When CoPtNi$_2$Si$_5$ (Imm2) is calculated with N12, the DOS near E$_F$ (about ±0.2 eV) is 0.386 states/eV per atom.